Computed values

r²SCAN+rVV10 predicts that K2BaHg2Se4 (space group C2/m) has an electrons per atom (filled shells, K 3p) of 6.0, a band centre from the valence band top (filled shells, K 3p) of -13.57 eV, an electrons per atom (filled shells, Ba 5p) of 6.0, a band centre from the valence band top (filled shells, Ba 5p) of -12.24 eV, an electrons per atom (filled shells, Hg 5d) of 10 and a band centre from the valence band top (filled shells, Hg 5d) of -6.60 eV.
r2SCAN meta-GGA predicts that RbZn4P3 (space group P4/mmm) has an electrons per atom (filled shells, Rb 4p) of 6.0, a band centre from the valence band top (filled shells, Rb 4p) of -11.76 eV, an electrons per atom (filled shells, Zn 3d) of 10, a band centre from the valence band top (filled shells, Zn 3d) of -7.42 eV, an electrons per atom (filled shells, P 3p) of 4.7 and a band centre from the valence band top (filled shells, P 3p) of -2.83 eV.
r²SCAN+rVV10 gives C14H10N4S2 (space group P21/c) an electrons per atom (filled shells, S 3p) of 3.8 and a band centre from the valence band top (filled shells, S 3p) of -4.26 eV.
r2SCAN meta-GGA gives filled skutterudite PrOs4P12 an electrons per atom (filled shells, Pr 5d) of 2.1, a band centre from the Fermi level (filled shells, Pr 5d) of -3.92 eV, an electrons per atom (filled shells, Os 5d) of 7.2, a band centre from the Fermi level (filled shells, Os 5d) of -2.43 eV, an electrons per atom (filled shells, P 3p) of 3.4 and a band centre from the Fermi level (filled shells, P 3p) of -3.92 eV.
r2SCAN meta-GGA gives Hf2GeSb (space group R3m) an electrons per atom (filled shells, Hf 5d) of 3.1, a band centre from the Fermi level (filled shells, Hf 5d) of -2.42 eV, an electrons per atom (filled shells, Ge 4s) of 1.3, a band centre from the Fermi level (filled shells, Ge 4s) of -8.99 eV, an electrons per atom (filled shells, Ge 4p) of 3.1 and a band centre from the Fermi level (filled shells, Ge 4p) of -2.79 eV.
r²SCAN+rVV10 predicts that K2CeSb2S6 (space group C2/m) has an electrons per atom (filled shells, K 3p) of 6.0, a band centre from the valence band top (filled shells, K 3p) of -13.65 eV, an electrons per atom (filled shells, Ce 5d) of 2.1, an electrons per atom (filled shells, Ce 4f) of 1.0, a band centre from the valence band top (filled shells, Ce 4f) of -1.24 eV and an electrons per atom (filled shells, Sb 5s) of 1.9.
r2SCAN meta-GGA predicts that Sc5Co2Pd (space group I4/mcm) has an electrons per atom (filled shells, Sc 3d) of 1.8, a band centre from the Fermi level (filled shells, Sc 3d) of -1.75 eV, an electrons per atom (filled shells, Co 3d) of 8.0, a band centre from the Fermi level (filled shells, Co 3d) of -1.91 eV, an electrons per atom (filled shells, Pd 4d) of 9.3 and a band centre from the Fermi level (filled shells, Pd 4d) of -3.76 eV.
r2SCAN meta-GGA gives CsBaPO4 (space group Pnma) an electrons per atom (filled shells, Cs 5p) of 5.9, a band centre from the valence band top (filled shells, Cs 5p) of -6.18 eV, an electrons per atom (filled shells, Ba 5p) of 5.9, a band centre from the valence band top (filled shells, Ba 5p) of -10.55 eV, an electrons per atom (filled shells, P 3p) of 1.1 and a band centre from the valence band top (filled shells, P 3p) of -4.23 eV.
r2SCAN meta-GGA gives Sr7V4Te12O41 (space group P-1) an electrons per atom (filled shells, O 2p) of 5.0 and a band centre from the valence band top (filled shells, O 2p) of -2.31 eV.
r2SCAN meta-GGA predicts that La2Pd5Sn3 (space group Ibam) has an electrons per atom (filled shells, Sn 5s) of 1.4, a band centre from the Fermi level (filled shells, Sn 5s) of -7.88 eV, an electrons per atom (filled shells, Sn 5p) of 2.7 and a band centre from the Fermi level (filled shells, Sn 5p) of -3.03 eV.
r2SCAN meta-GGA gives Ni4RuGa5 (space group P4/mmm) an electrons per atom (filled shells, Ga 4p) of 2.3 and a band centre from the Fermi level (filled shells, Ga 4p) of -4.68 eV.
r2SCAN meta-GGA gives Ba3PtSn3 (space group C2/m) an electrons per atom (filled shells, Sn 5p) of 3.4 and a band centre from the Fermi level (filled shells, Sn 5p) of -1.86 eV.
r2SCAN meta-GGA predicts that TlSr2Nb3O10 (space group P4/mmm) has an electrons per atom (filled shells, Tl 6s) of 1.9, a band centre from the valence band top (filled shells, Tl 6s) of -2.89 eV, an electrons per atom (filled shells, Tl 6p) of 0.4, a band centre from the valence band top (filled shells, Tl 6p) of -2.78 eV, an electrons per atom (filled shells, Nb 4d) of 2.6 and a band centre from the valence band top (filled shells, Nb 4d) of -3.59 eV.
r2SCAN meta-GGA gives Ag2HfSn (space group P4/mmm) an electrons per atom (filled shells, Ag 4d) of 9.8, a band centre from the Fermi level (filled shells, Ag 4d) of -4.93 eV, an electrons per atom (filled shells, Hf 5d) of 3.2, a band centre from the Fermi level (filled shells, Hf 5d) of -2.10 eV, an electrons per atom (filled shells, Sn 5s) of 1.4 and a band centre from the Fermi level (filled shells, Sn 5s) of -7.74 eV.
r²SCAN+rVV10 gives Cs3InBr6 (space group P4_2/m) an electrons per atom (filled shells, Cs 5p) of 6.0, a band centre from the valence band top (filled shells, Cs 5p) of -6.56 eV, an electrons per atom (filled shells, In 5s) of 0.9, a band centre from the valence band top (filled shells, In 5s) of -5.26 eV, an electrons per atom (filled shells, In 5p) of 1.5 and an electrons per atom (filled shells, Br 4p) of 5.6.
r2SCAN meta-GGA gives Zr3C2N (space group I4/mmm) an electrons per atom (filled shells, Zr 4d) of 2.6, a band centre from the Fermi level (filled shells, Zr 4d) of -3.79 eV, an electrons per atom (filled shells, C 2p) of 3.3, a band centre from the Fermi level (filled shells, C 2p) of -3.13 eV, an electrons per atom (filled shells, N 2p) of 4.2 and a band centre from the Fermi level (filled shells, N 2p) of -4.72 eV.
r²SCAN+rVV10 predicts that NiTh6Cl15 (space group Im-3m) has an electrons per atom (filled shells, Ni 3d) of 8.5, a band centre from the Fermi level (filled shells, Ni 3d) of -3.37 eV, an electrons per atom (filled shells, Th 6d) of 2.1, a band centre from the Fermi level (filled shells, Th 6d) of -4.05 eV, an electrons per atom (filled shells, Th 5f) of 0.5 and a band centre from the Fermi level (filled shells, Th 5f) of -3.97 eV.
r2SCAN meta-GGA gives Fe3Rh12Pt (space group P4/mmm) an electrons per atom (filled shells, Fe 3d) of 6.4, a band centre from the Fermi level (filled shells, Fe 3d) of -3.67 eV, an electrons per atom (filled shells, Rh 4d) of 8.2, a band centre from the Fermi level (filled shells, Rh 4d) of -2.89 eV, an electrons per atom (filled shells, Pt 5d) of 8.8 and a band centre from the Fermi level (filled shells, Pt 5d) of -3.96 eV.
r²SCAN+rVV10 gives Ba2BeAs2 (space group Ibam) an electrons per atom (filled shells, Ba 5p) of 6.0, a band centre from the valence band top (filled shells, Ba 5p) of -13.43 eV, an electrons per atom (filled shells, As 4s) of 1.6, a band centre from the valence band top (filled shells, As 4s) of -9.76 eV, an electrons per atom (filled shells, As 4p) of 4.5 and a band centre from the valence band top (filled shells, As 4p) of -1.76 eV.
r2SCAN meta-GGA gives La3CuSi2 (space group Pnma) an electrons per atom (filled shells, La 5d) of 2.1, a band centre from the Fermi level (filled shells, La 5d) of -1.83 eV, an electrons per atom (filled shells, La 4f) of 0.1, a band centre from the Fermi level (filled shells, La 4f) of -1.37 eV, an electrons per atom (filled shells, Cu 3d) of 9.7 and a band centre from the Fermi level (filled shells, Cu 3d) of -3.39 eV.
r²SCAN+rVV10 predicts that Cs4HClF2 (space group P2/m) has an electrons per atom (filled shells, Cs 5p) of 5.9, a band centre from the valence band top (filled shells, Cs 5p) of -8.09 eV, an electrons per atom (filled shells, H 1s) of 1.6, a band centre from the valence band top (filled shells, H 1s) of -0.11 eV, an electrons per atom (filled shells, Cl 3p) of 5.8 and a band centre from the valence band top (filled shells, Cl 3p) of -2.63 eV.
r2SCAN meta-GGA gives Fe5Ga (space group Cmmm) an electrons per atom (filled shells, Fe 3d) of 6.7, a band centre from the Fermi level (filled shells, Fe 3d) of -2.62 eV, an electrons per atom (filled shells, Ga 4s) of 1.3, a band centre from the Fermi level (filled shells, Ga 4s) of -7.65 eV, an electrons per atom (filled shells, Ga 4p) of 2.8 and a band centre from the Fermi level (filled shells, Ga 4p) of -4.01 eV.
r2SCAN meta-GGA gives Li6PoO6 (space group R-3m) an electrons per atom (filled shells, Po 6p) of 1.3, a band centre from the valence band top (filled shells, Po 6p) of -4.19 eV, an electrons per atom (filled shells, O 2p) of 5.2 and a band centre from the valence band top (filled shells, O 2p) of -1.54 eV.
r2SCAN meta-GGA gives Cs2MgU3O12 (space group R-3m) an electrons per atom (filled shells, O 2p) of 4.5 and a band centre from the Fermi level (filled shells, O 2p) of -2.12 eV.
r2SCAN meta-GGA gives SrCu2GeS4 (space group Pmn2_1) an electrons per atom (filled shells, Cu 3d) of 9.8, a band centre from the valence band top (filled shells, Cu 3d) of -1.77 eV, an electrons per atom (filled shells, Ge 4s) of 1.2, a band centre from the valence band top (filled shells, Ge 4s) of -10.90 eV, an electrons per atom (filled shells, Ge 4p) of 2.2 and an electrons per atom (filled shells, S 3p) of 4.9.
r2SCAN meta-GGA gives Sr2Pd4Zn3Al (space group P-4m2) an electrons per atom (filled shells, Pd 4d) of 9.6, a band centre from the Fermi level (filled shells, Pd 4d) of -3.22 eV, an electrons per atom (filled shells, Zn 3d) of 10, a band centre from the Fermi level (filled shells, Zn 3d) of -7.33 eV, an electrons per atom (filled shells, Al 3p) of 2.4 and a band centre from the Fermi level (filled shells, Al 3p) of -2.87 eV.
r2SCAN meta-GGA gives Zr2Fe15Al2 (space group R-3m) an electrons per atom (filled shells, Zr 4d) of 3.1, a band centre from the Fermi level (filled shells, Zr 4d) of -2.27 eV, an electrons per atom (filled shells, Fe 3d) of 6.8, a band centre from the Fermi level (filled shells, Fe 3d) of -2.50 eV, an electrons per atom (filled shells, Al 3p) of 2.6 and a band centre from the Fermi level (filled shells, Al 3p) of -3.87 eV.
r2SCAN meta-GGA predicts that Na5Pr4Ge4O16F (space group I-4) has an electrons per atom (filled shells, O 2p) of 5.0, a band centre from the valence band top (filled shells, O 2p) of -1.55 eV, an electrons per atom (filled shells, F 2p) of 5.6 and a band centre from the valence band top (filled shells, F 2p) of -3.10 eV.
r²SCAN+U+rVV10 gives Cu3Zn(OH)6Cl2 (space group P-3m1) an electrons per atom (filled shells, H 1s) of 0.3, a band centre from the valence band top (filled shells, H 1s) of -6.42 eV, an electrons per atom (filled shells, Cl 3p) of 5.7 and a band centre from the valence band top (filled shells, Cl 3p) of -1.59 eV.
r2SCAN meta-GGA gives Sr2Mg4Au3Zn (space group P-4m2) an electrons per atom (filled shells, Au 5d) of 9.9, a band centre from the Fermi level (filled shells, Au 5d) of -4.91 eV, an electrons per atom (filled shells, Zn 3d) of 10 and a band centre from the Fermi level (filled shells, Zn 3d) of -7.53 eV.
r2SCAN meta-GGA predicts that Fe3Co (space group I4/mmm) has an electrons per atom (filled shells, Fe 3d) of 6.8, a band centre from the Fermi level (filled shells, Fe 3d) of -2.53 eV, an electrons per atom (filled shells, Co 3d) of 7.8 and a band centre from the Fermi level (filled shells, Co 3d) of -2.62 eV.
r2SCAN meta-GGA predicts that ScZr4In5 (space group P4/mmm) has an electrons per atom (filled shells, In 5p) of 2.3 and a band centre from the Fermi level (filled shells, In 5p) of -2.73 eV.